Computed values

crystal  symmetry  system  theory  remark  result
nitrogen vacancy near the HfO2/GaN(0001) interface  -  1.5 Å into the GaN from interface 1, the Ga face, (0001), of GaN against HfO2  DFT-r2SCAN  one site in one model; one charge is only metastable; the defect moves or rebonds away from this site; includes a wider rearrangement of the stack; the same calculation in HSE06 missed its lab check  E_t − E_v (+1/0), GaN 4.08 eV; E_t − E_v (+1/-1), GaN 3.07 eV
an extra B atom in amorphous Mo2C  -  relaxed from the largest voids, mean over sites  DFT-r2SCAN  a learned potential made the glass  QTAIM charge of B at the equilibrium position -0.30 e; atoms-in-molecules (AIM) volume of B at its stable site 8.2 Å3; atomic magnetic moment of B at a local energy minimum 0 μB; separation of the boron atom from its closest neighbor in the relaxed state 1.72 angstrom
short-circuited Mo(110)/wurtzite Al0.67Sc0.33N(0001)/Mo(110) capacitor  -  8 cation planes thick, ordered alloy with zigzag chains of the rarer cation, bcc Mo strained to fit the film, abrupt single-domain model, with 1 N removed and 1 O added for each outermost cation at its top interface, polarized away from the top interface  RPBE on r²SCAN+rVV10 geometries  the same calculation in HSE06 missed its lab check  Schottky barrier for electrons Φ_Bn (P away from the contact) 0.87 eV; E_C − E_F at the interface that the polarisation points towards 1.30 eV; p-type Schottky barrier with polarisation pointing away from the interface 2.19 eV; hole SBH at the interface on the head side of the polarization vector 1.76 eV
V_O defect in the interface region of a-HfO2 on a-Al2O3  -  0.1 Å into the amorphous Al2O3 from interface 1  DFT-r2SCAN  one site in one model; the glass itself may hold the carrier; a lower structure may be missing; the same calculation in HSE06 missed its lab check  ε(+2/0) − E_VBM, a-HfO2 3.76 eV
Ge(100)-(2×1):Br with one Br per dimer atom  -  etch step H(g) → H (on the site's neighbour Ge), with the surface's Ge-Ge parted (the first reaction of H• near the Ge-Ge back bond of (*Ge)2(*GeBr)GeBr), 1.28 nm² cell  r²SCAN+rVV10  its k-points omit Γ, so the gap may be too wide; the saddle may be that of another motion  calculated gap between the highest occupied and lowest unoccupied levels of the thin slab at the TS, including surface states 1.27 eV
α-Al2O3  -  point defect Fe_i, net spin 1 μB at charge +3 and 0 μB at charge +2  HISS  the spin is unsure; such values missed their lab check  vertical photoluminescence energy for electron capture at charge +3 5.83 eV; vertical photoionisation energy for electron release from charge state +2 8.31 eV; vertical photoluminescence energy for hole capture at charge +2 1.14 eV; E_abs for hole photoemission to the valence band from q = +3 (vertical) 3.62 eV
amorphous Ga-Zn-O with Ga:Zn = 1:2  -  O atom (bonded to 2 Ga and 1 Zn at 1.84 to 1.94 Å), defect-free, quenched sample 4  DFT-r2SCAN  such values missed their lab check; a learned potential made the glass  ¹⁷O quadrupole coupling constant (C_Q) 5.57 MHz; EFG tensor asymmetry 0.15
gas-phase reaction InCl2(O2CH) → InCl2 + O2CH  -  -  CCSD(T)//PBE0-D3(BJ)  not checked against measurements; a large T1 diagnostic; the program warned about an electronic state  bond dissociation enthalpy, ΔH_298 404.3 kJ mol⁻¹
an extra O atom in amorphous W64B20N16  -  mean over cells, no tunneling  RPBE + harmonic transition-state theory on rescaled r²SCAN geometries and vibrations  not checked against measurements; a most stable site has a host atom moved to another place, and a lower one may have been missed; an unconverged hop may be higher; for H in metallic glasses such barriers are mostly above the measured ones; a learned potential made the glass; may be off by several orders of magnitude  log10 of the diffusion coefficient in m²/s at 25 °C -41.7; log10 of the diffusion coefficient in m²/s at 100 °C -34.7; log10 of the diffusion coefficient in m²/s at 400 °C -22.2
reaction RhCp(CO)2* → Rh(cyclo[CCHCHCHCH])(CO)2* + H* on Rh(211) precovered with 7.3 CO per nm²  -  1.78 nm² cell  RPBE//rev-vdW-DF2  the barrier may be too high, as the path starts above the reactants' lowest state; the clean surface was searched harder than the layer  transition-state energy relative to that on the clean surface, both referenced to the gas phase 2.82 eV
the second transition state in the aqueous cleavage of the Si-N bond of Si(CH3)(NH2)2-NHSiH3 (a cluster model of SiCN) by HF with HCl  -  3 further explicit waters, etchant at 1 mol/L, its parts already together, associative path; at this point: 2 H transfers  B3LYP-D4/C-PCM  -  d(Si–N) for the bond to the leaving group 1.773 angstrom; imaginary frequency magnitude 580 cm^-1
O3 adsorbed on Pt(111), with a quarter layer of O in fcc hollows (2×2)  -  coverage 0.94 per nm², intact  r²SCAN+rVV10  not checked against measurements; at best metastable, as a reacted form is lower in r2SCAN+rVV10; a bond of the surface opens  adsorption energy (negative if bound) -1.69 eV
interstitial Cl in amorphous InGaZnO4 of low density (4.75 g/cm³)  -  mean over sites  HISS + transition-state theory with r²SCAN prefactors  a learned potential made the glass; not checked against measurements; a lower hop is often missed; one hop doesn't show how mobile it is  log10 of the Cl jump frequency per second via the lowest-barrier path, q = -1, at 100 °C 0.3; log10 of the Cl jump frequency per second via the lowest-barrier path, q = -1, at 250 °C 3.7; log10 of the Cl jump frequency per second via the lowest-barrier path, q = -1, at 400 °C 5.6
ZrSi2  Cmcm  substitutional vanadium on the Zr site, rich limits set by the pure elements or spontaneous vacancies, ignoring other compounds  RPBE on r²SCAN geometries  not checked against measurements  V impurity formation energy in the Zr-rich limit, referenced to bulk V 1.59 eV; V impurity formation energy in the Si-rich limit, referenced to bulk V -0.07 eV
Al2SiO5/GaN(0001)  -  added Si atom (bonded to 3 N at 1.70 to 1.71 Å; 1.4 Å into the GaN from the interface at the Ga face (0001) of GaN) at a Ga dangling bond (backed by three N) with Si in place of the Ga (charge +2; 1.4 Å into the GaN from the interface at the Ga face (0001) of GaN) in a stack  HSE06 ΔSCF  atoms' shifts narrowly missed their lab check; one small model of the interface; the frozen core made Si's shifts 12% too large in test molecules; includes this model's interface dipole  Si 2p XPS peak shift toward higher binding energy from the average position inside the amorphous Al2SiO5 before the defect is introduced 1.30 eV
third intermediate in the aqueous oxidation of the In-As bond of In(OH)2(H2O)-AsH2 (a cluster model of InAs) by H2O2  -  no further explicit waters, etchant at 1 mol/L, multistep oxidation; at this point: with the bond whole and a new group other than water on the metal after the oxidant has split  ωB97M-V/SMD//B3LYP-D4  -  Wiberg bond index of the In–As bond to the leaving group 0.42; q_IAO(central In) 1.49 e; net atomic charge of the leaving As from IAO population analysis 0.71 e
LiF(100)  -  ligand transfer F* + CH3OH → OCH3* + HF, which hands OCH3 to a top Li atom (originally bonded to 5 F), 1.18 nm² cell  HSE06-D3(BJ)//r²SCAN+rVV10  r2SCAN+rVV10 missed its lab check on barriers; a higher saddle may lie on the way; a lower path may exist; the saddle may be that of another motion  activation energy from the adsorbed state 1.78 eV; transition state energy with respect to the separated reactants 1.32 eV; reverse activation energy from the adsorbed products 0.86 eV
lanthanum-doped HfO2 in the polar Pca2_1 phase, La on 6.25% of cation sites with compensating V_O on 1.56% of O sites  -  clamped to the polar phase's (111) plane at -1% biaxial strain, in its own lowest orientation, one quasi-random Hf30La2O63 cell  DFT-PBEsol  not checked against measurements  ΔE relative to the polar Pca2_1 film 0.0 meV per formula unit
antipolar Pbca Hf0.5Zr0.5O2 co-doped with 6.25% Al and 6.25% Gd on the cation sublattice and charge-compensated by 3.12% vacancies on the O sublattice  -  stress-free, one quasi-random Hf14Zr14Al2Gd2O62 cell  r²SCAN+rVV10  -  effective coordination number of gadolinium 6.4; average bond length l_av of Gd 2.308 angstrom; effective coordination number of oxygen 3.3; average bond length l_av of O 2.120 angstrom
gas-phase abstraction from RhH(PF3)4 by atomic chlorine to form Rh(PF3)4 and HCl  -  -  ωB97X-D3(BJ)  -  q_Rh (Hirshfeld, product 1) -0.02 e; length of the new chlorine–hydrogen bond in the second reaction product 1.28 angstrom; Mayer bond order (MBO) of the newly formed Cl–H bond in the second product 0.99; net charge on Cl in the second product from Hirshfeld population analysis -0.13 e
loss of SiH3 from adsorbed Si3H8, giving SiH3SiH2* and SiH3*, on Si-terminated TaSi2(10-12) already carrying 3.9 N(CH3)2 per nm²  -  1.53 nm² cell  r²SCAN+rVV10//rev-vdW-DF2  the same calculation in rev-vdW-DF2 missed its lab check on clean surfaces' barriers; the surface itself rearranges; the layer rearranges into a higher form than its reference, and a lower one may exist; only an estimate, as no saddle converged  transition-state level on the energy profile, with the gas-phase reactant as zero 0.45 eV
CdTe (F-43m) with Cu replacing 6.25% of the Cd atoms (9.0×10²⁰ cm⁻³)  -  periodic array of neutral dopants, at the undoped r2SCAN+rVV10 lattice, no spin-orbit coupling  DFT-r2SCAN  not checked against measurements; the mass is rough, as the band is strongly mixed  zone-folding-corrected Fermi velocity ratio v_F(doped)/v_F(undoped band) 0.94
Si(100)-2×1 surface saturated with H–Si–Si–NH2 dimers, all oriented the same way within a row  -  surface Si atom (bonded to 2 Si, and to O and Ru of the adsorbate; 2.4 Å below the adsorbate-free surface's top heavy atom) beside reacted RuO4 (split into ORu (on Si) and 3 × O (on Si)), coverage 0.85 per nm²  r²SCAN on r²SCAN+rVV10 geometries  other products may be lower  initial-state Bader charge of Si (no core hole) 1.01 e; final-state Bader charge of Si, including the core-hole charge 0.06 e
amorphous InGaZnO_x (In/Ga/Zn molar ratio 2/3/1)  -  O atom (bonded to 3 In and 1 Ga; 2.73 Å from the defect) at interstitial H (charge +1; as a hydroxyl; nearest metals In at 2.5 Å, In at 2.6 Å, In at 2.8 Å, In at 2.9 Å and Ga at 3.1 Å)  HSE06 on r²SCAN geometries  such values missed their lab check; a learned potential made the glass  ¹⁷O quadrupole coupling constant (C_Q) 2.77 MHz